Calculated properties

Formula & Symmetry & Functional & Reflectance at 450 nm [%] & Reflectance at 550 nm [%] & Reflectance at 633 nm [%] & Reflectance at 650 nm [%] \\
\hline
Pd12Cu3Au & P4/mmm & r²SCAN & 64 & 67 & 69 & 69 \\
La3PdAl3Ge2 & P-62m & r²SCAN & 51 & 55 & 55 & 54 \\
Ba2Pd2Ag & Immm & r²SCAN & 44 & 44 & 46 & 45 \\
Zr2Pd9Sn & P4/mmm & r²SCAN & 65 & 63 & 58 & 58 \\
La3Ag4Al2 & C2/m & r²SCAN & 50 & 56 & 61 & 62 \\
ScCd7 & Cmcm & r²SCAN & 67 & 64 & 66 & 67 \\
Pd5Cu4Au & P4/mmm & r²SCAN & 56 & 60 & 62 & 63 \\
SrCu2Al2 & I4/mmm & r²SCAN & 58 & 66 & 71 & 72 \\
Sr2MgPt3Ge4 & P-4m2 & r²SCAN & 41 & 53 & 60 & 61 \\
Er2AlSi2 & Immm & r²SCAN & 49 & 50 & 51 & 52 \\
Zn6Ga5Al & C2/m & r²SCAN & 85 & 80 & 79 & 79 \\
Sr6ZnIn5 & Cmmm & r²SCAN & 62 & 58 & 60 & 61 \\
Sr2AuGe & P2_1/m & r²SCAN & 38 & 47 & 55 & 55 \\
Zr6CuAu & Pm-3 & r²SCAN & 59 & 68 & 68 & 69 \\
BaCaMgIn & F-43m & r²SCAN & 60 & 63 & 58 & 58 \\
Mo3Zn3N & Fd-3m & r²SCAN & 55 & 58 & 55 & 54 \\